First-principles data

Formula; Space group; Case; Functional; Remark; Result
GaN; P63mc; cleavage through a sheet of interstitial H in the (10-10) plane, wurtzite structure, 3.02 H per nm² or 1 per 2 primitive cells of the plane, neutral cell, cut between atomic planes 1.84 Å apart, with Ga and N outermost on both sides; DFT-r2SCAN; not checked against measurements; "change in unrelaxed cleavage energy per H atom with respect to the pristine crystal -3.34 eV; ideal cleavage strength (rigid separation) 27.7 GPa; relative change in peak traction with respect to the pure crystal -25.9 %"
Ir; Fm-3m, No. 225; decohesion at a (111) layer of interstitial hydrogen atoms, Γ_H = 15.63 nm⁻² (1 per primitive 2D cell), cell charge q = 0, cleaved between atomic planes spaced by 2.22 Å; RPBE on rescaled r2SCAN geometries; not checked against measurements; "change in unrelaxed cleavage energy per H atom with respect to the pristine crystal -1.18 eV; critical stress σc for rigid cleavage, estimated at the r²SCAN peak-stress opening 17.2 GPa; estimated change in peak cohesive stress (σ_max − σ_max,pure)/σ_max,pure at the r2SCAN peak-traction opening -54.3 %"